First-principles data

Compound	Case	Method	Remark	Mean absolute ¹¹⁵In quadrupolar coupling constant C_Q over all sites [MHz]	¹¹⁵In QCC C_Q (mean magnitude over the 30 atoms with an oxygen coordination number of 5) [MHz]	¹¹⁵In QCC C_Q (mean magnitude over the 28 atoms with an oxygen coordination number of 6) [MHz]
amorphous In-Zn mixed oxide with a molar In-to-Zn ratio of 5:1	60 In atoms, melt-quench model no. 7, without defects	r2SCAN with semicore states	such values missed their lab check, which had only other elements; a learned potential made the glass	218	222	208